Simulation summary

compound  space group  system  expt.  method  remark  result
Hf$_2$Ti$_5$Al$_{13}$  Pmmm, #47  -  -  r2SCAN  -  formation energy per atom -0.5 eV per atom
Y$_2$GeI$_2$  R$\bar{3}$m, #166  -  -  r²SCAN+rVV10  -  V/N 33 Å³/atom
Ba incorporated in a layer of Ga$_{20}$In$_{16}$N$_{36}$ 400 nm thick with a dopant density of 1e17 per cm³  -  -  -  drift-diffusion with HSE06 capture coefficients and PBE+U band edges corrected to HSE06  -  V$_{oc}$ 1.27 V; power conversion efficiency 9.57 %
Tl knocked out of GaAs at +2.5% strain  -  -  -  VASP (LDA)  -  atomic displacement threshold energy (E$_d$) 10.4 eV; minimum electron kinetic energy for displacement (E$_{min}$) 606 keV; Frenkel pair formation energy 4.88 eV; Ω$_{rel}$ (pair) 1.09 Å^3
WSe$_2$ doped to 10^17.1 cm⁻³ with arsenic, grown at 1100 °C in 10^−3.5 bar of hydrogen with the anion chemical potential a fraction 0.3 of the way from the anion-poor to the anion-rich limit, and subsequently annealed at 425 °C  -  -  -  VASP (PBEsol with hybrid band edges)  an upper limit  log10(compensating charge concentration [cm^-3]) 12
orthorhombic CsPbBr3  Pnma  -  -  HSE06 with spin-orbit coupling  -  HSE06 band gap including spin-orbit coupling 1.51 eV; VB-edge spin splitting Δ$_v$ from HSE06 0.000 meV; Rashba parameter at the valence band maximum (HSE06) 0.00 eV Å; CB-edge spin splitting Δ$_c$ from HSE06 0.000 meV; CBM Rashba splitting coefficient calculated with HSE06 0.00 eV Å; valley splitting energy at the top of the valence band with the HSE06 hybrid functional 0.000 meV
Sr$_2$PdAs  Pmmn, #59  -  -  r2SCAN  -  formation energy per atom -1.0 eV per atom
AlOF  Pmmn, #59  (001) face  -  r²SCAN+D4  -  γ$_{surf}$ 0.2 J m⁻²
4H-SiC co-doped with Al (10^20.15 cm⁻³) and Sn (10^19.5 cm⁻³) and grown at 2175 °C with an anion share of 1  -  -  -  VASP (PBEsol)  -  log10 hole carrier concentration (cm-3) 19.66; log10 of the solid solubility limit in atoms/cm³ 20.68; dopant chemical potential relative to saturation 0.868 eV
Cu film grown at 470 K and 0.65 ML/s on the Pd(100) substrate strained by −2%  -  -  -  PBE barriers and bonds in kinetic Monte Carlo  -  log10 of the number of islands per cm² 12.22; share of the seed surface remaining bare after 1 ML of growth 0.447 %
KNa$_2$CuO$_2$  I4mm, #107  -  -  r²SCAN+rVV10  -  V/N 16 Å³/atom
PbZrF$_6$  Cmme, #67  (110) face  -  r2SCAN  -  adsorption energy of CO calculated with this run's functional -0.23 eV
ThPo  Pm$\bar{3}$m, #221  -  -  PBE  -  formation energy per atom -0.8 eV per atom
ThNTe  I4/mmm, #139  no spin  -  r²SCAN+rVV10  -  formation energy per atom -1.7 eV per atom
vacancy-ordered double perovskite Cs$_2$HfBr$_6$  Fm$\bar{3}$m, #225  -  formation enthalpy = -1793 kJ/mol (298 K)  r²SCAN+rVV10  -  formation energy per atom -1.9 eV per atom
3.3 µm 4H-BN drift layer doped at 7×10¹⁵ cm⁻³  -  -  -  Quantum ESPRESSO (PBE)  an upper limit  log10 of the tunneling current at the breakdown voltage -20 A/cm²
LaCuSb$_2$  P4/nmm, #129  (102) face  -  learned potential, on a structure that it relaxed and DFT didn't  -  hydrogen adsorption energy predicted by a machine-learning interatomic potential on a structure optimised by the potential rather than by DFT -0.18 eV; CH$_3$ adsorption energy from a machine learning potential (structure relaxed with that potential, not DFT) 0.47 eV; MLIP-predicted ΔE_H* − ΔE_CH$_3$* on a structure relaxed with the MLIP only -0.65 eV
LiCN  Pnma, #62  (110) face  -  r²SCAN+rVV10  -  γ$_{surf}$ 0.3 J m⁻²
ScZrNi$_2$Sn$_2$  P$\bar{4}$m2, #115  -  -  r2SCAN  -  V/N 19 Å³/atom
ThNi$_2$H$_2$  P6/mmm, #191  (20$\bar{2}$1) face, no spin  -  r²SCAN+rVV10  -  γ$_{surf}$ 1.7 J m⁻²
Mn$_3$Fe$_6$Ga$_3$Ge$_2$  P4mm, #99  -  -  r2SCAN  -  largest site-resolved magnetic moment 3.17 Bohr magnetons; μ$_{0M}$ 0.00 T; unsigned degree of spin polarisation at E$_F$ 0.0 %; magnetic energy difference ΔE = E$_{other}$ − E$_{FM}$ (lowest-energy other order) -9 meV per magnetic atom
aluminum contact to the (110) face of silicon through a spacer of AlP 2 planes thick  -  -  -  PBEsol  -  log₁₀(midgap DOS) 13.58 per eV and cm²; interfacial work of separation 2.04 J m⁻²
KCu3Te2  C2/m  -  -  r2SCAN  -  ρ 5.74 g/cm3; decomposition energy (negative if stable) 22 meV atom⁻¹; cohesive energy (E$_{coh}$) 3.24 eV per atom
NaTaTe$_2$  P2$_1$/m, #11  -  -  r²SCAN+rVV10  -  V/N 25 Å³/atom
Ta Σ5(210) GB + 2N  -  -  -  PBE  -  solute segregation energy -0.459 eV per solute; grain boundary embrittling potency -0.407 eV per solute; segregation energy of the most weakly bound solute -0.397 eV
4H-SiC:Al ([Al] = 10^17.5 cm⁻³, growth temperature 1450 °C, anion share 1)  -  -  -  Ours   (r²SCAN)  -  log10 hole carrier concentration (cm-3) 17.09; log10 of the solid solubility limit in atoms/cm³ 19.85; dopant chemical potential relative to saturation -1.42 eV
K2NaSb  P63/mmc  -  -  r2SCAN  -  formation energy per atom -0.6 eV per atom
WReSi$_3$  P4/nmm, #129  -  -  r2SCAN  -  calculated bandgap energy 0.0 eV
CuPt-ordered GaAs$_{0.5}$P$_{0.5}$  R3m, #160  -  -  optB86b-vdW  -  ρ 4.67 g/cm3; decomposition energy (negative if stable) 10 meV atom⁻¹
LiBaPO$_4$  P6$_3$, #173  -  -  r2SCAN  -  shear modulus 36 GPa; modulus of elasticity 93 GPa
Cd knocked out of GaN at +2% strain  -  -  -  VASP (LDA)  -  minimum electron kinetic energy for displacement (E$_{min}$) 632 keV; Frenkel pair formation energy 9.61 eV; return barrier E$_b$ 0.0154 eV; Ω$_{rel}$ (pair) 15.3 Å^3
CuThNSe  P4/nmm, #129  -  -  r²SCAN+rVV10  -  total magnetic moment per atom 0.0 μ_B/atom